| crystal | space group | case | theory | remark | result | observed |
|---|---|---|---|---|---|---|
| MoVTe₄ | P6̄m2 | neutral Mo-site vacancy, 24-site supercell, all Δμ = 0 relative to the elemental phases | rev-vdW-DF2 | - | formation energy 2.95 eV | - |
| alpha-GeTe | R3m | As atom occupying a Te lattice site, 1 out of 16 | r²SCAN+rVV10 | doubtful | computed widest gap near the Fermi level 0.401 eV | undoped GeTe (R3m): optical gap = 0.5 eV |
| Al₂O₃ | R3̄ | - | r2SCAN | - | formation energy -3.23 eV per atom | Al2O3 (phase not stated): formation enthalpy = -1676 kJ/mol (298.15 K) |
| (010) TiMo surface | Cmmm | 9.2 Å slab | PBEsol | - | mean distance to the nearest neighbour 2.642 Å; distance between the film's outermost nuclei 6.904 Å; shortest distance between two atoms 2.640 Å | - |
| (100) KLaTi₂O₆ surface | I4̄2m | 8.2 Å slab | LDA | - | electron affinity 4.17 eV | - |
| Mg2Pb | Fm-3m | (111) surface, 12.0 Å film | PBE | - | mean distance to the nearest neighbour 2.935 Å; distance between the film's outermost nuclei 9.386 Å; shortest distance between two atoms 2.879 Å | - |
| Si₆CGe₅ | Cm | - | SevenNet-0 (machine-learned potential) | - | volume 19.5 Å³ per atom | - |
| (001) Cu surface | - | 7.3 Å slab | PBE | - | surface energy 1.45 J/m² | Cu (Fm-3m): mean surface energy = 1.7 J/m² (solid-vapor) |